Si0.5Ge0.5(100)-(2×1) with the dangling bond of every dimer atom saturated by one Cl, F atom (bonded to Si of the surface; F-surface Si 1.63 Å) of reacted F2 (split into 2 × F (on Si)), at a coverage of 0.82/nm²; r²SCAN ΔSCF on r²SCAN+rVV10 geometries (remark: one random arrangement of the alloy; other products may be lower); binding energy E_b of the fluorine 1s level with respect to the vacuum level of the surface without adsorbates (calibrated to one measured line) 691.54 eV
Si(100)-(2×1) with the dangling bond of every dimer atom saturated by one F, F atom (in C4F5; bonded to C; F-C 1.35 Å) of reacted hexafluorobutadiene (split into C4F5 (on Si) and F (on Si)), at a coverage of 0.85/nm²; PBEsol ΔSCF on r²SCAN+rVV10 geometries (remark: its lab check passed, but had no case like this; other products may be lower); binding energy E_b of the fluorine 1s level with respect to the vacuum level of the surface without adsorbates (calibrated to one measured line) 692.79 eV
clean (101) face of TiO2 in the anatase structure, F atom (bonded to C, and to Ti of the surface) of intact adsorbed CHF3, at a coverage of 0.86/nm²; HSE06 ΔSCF on r²SCAN+rVV10 geometries (remark: its lab check passed, but had no case like this); binding energy E_b of the fluorine 1s level with respect to the vacuum level of the surface without adsorbates (calibrated to one measured line) 693.43 eV
AlN (0001) face with adsorbed fluorine (F/top-layer Al atomic ratio = 0.75), surface F atom (bonded to Al, and to Ga of the adsorbate; 0.1 Å below the adsorbate-free surface's top heavy atom; one of 2 alike) beside reacted GaMe3 (split into C2H6Ga (on Al and F) and CH3 (on Al)), at a coverage of 1.00/nm²; PBEsol ΔSCF on r²SCAN+rVV10 geometries (remark: its lab check passed, but had no case like this; the slab has an unscreened polarization field; the slab's own field lowers the top's lines by roughly 0.55 eV against the substrate's; other products may be lower); binding energy E_b of the fluorine 1s level with respect to the vacuum level of the surface without adsorbates (calibrated to one measured line) 692.11 eV
bare Ir(111), F atom (bonded to Ir of the surface) of the adsorbed product of the step WF6 → WF5* + F*, coverage 0.98 per nm²; r²SCAN ΔSCF on r²SCAN+rVV10 geometries (remark: its lab check passed, but had no case like this; the product may have lower forms); F 1s binding energy (referenced to the Fermi level, calibrated to one measured line) 681.73 eV
bare α-Al2O3(0001), F atom (bonded to C, and to Al of the surface) of intact adsorbed CH3F, coverage 0.73 per nm²; HSE06 ΔSCF on r²SCAN+rVV10 geometries (remark: its lab check passed, but had no case like this; less sure, as electrons probably drifted into a level that the hole pulls down); binding energy E_b of the fluorine 1s level with respect to the vacuum level of the surface without adsorbates (calibrated to one measured line) 693.96 eV
bare Co(0001) surface, F atom (in F5W; bonded to W, and to Co of the surface; F-W 2.01 Å, F-surface Co 2.09 Å; one of 2 alike) of the adsorbed product of the step WF6 → WF5* + F*, at a coverage of 1.19/nm²; PBEsol ΔSCF on r²SCAN+rVV10 geometries (remark: its lab check passed, but had no case like this; the product may have lower forms); F 1s binding energy (referenced to the Fermi level, calibrated to one measured line) 683.95 eV
hydroxylated MgO(111) substrate with 13.1 × 10¹⁴ bridging OH groups/cm², F atom (bonded to C; accepting an H bond from O; one of 2 alike) of intact adsorbed CF2, at a coverage of 1.09/nm²; PBEsol ΔSCF on r²SCAN+rVV10 geometries (remark: its lab check passed, but had no case like this; at best metastable, as a reacted form is lower); binding energy E_b of the fluorine 1s level with respect to the vacuum level of the surface without adsorbates (calibrated to one measured line) 689.00 eV
HfO2(-111) (monoclinic, fluorinated, F coverage 18.3 nm⁻²), surface F atom (bonded to Hf; 0.4 Å below the adsorbate-free surface's top heavy atom) beside intact adsorbed AlMe2Cl, at a coverage of 0.76/nm²; HSE06 ΔSCF on r²SCAN+rVV10 geometries (remark: its lab check passed, but had no case like this; the surface is metastable, as it has a lower form; a bond of the surface opens); binding energy E_b of the fluorine 1s level with respect to the vacuum level of the surface without adsorbates (calibrated to one measured line) 691.12 eV
hydroxylated m-ZrO2(-111) at a bridging OH coverage of 4.5 nm⁻², F atom (bonded to B) of intact adsorbed BF3, at a coverage of 0.75/nm²; PBEsol ΔSCF on r²SCAN+rVV10 geometries (remark: its lab check passed, but had no case like this; a bond of the surface opens); binding energy E_b of the fluorine 1s level with respect to the vacuum level of the surface without adsorbates (calibrated to one measured line) 691.27 eV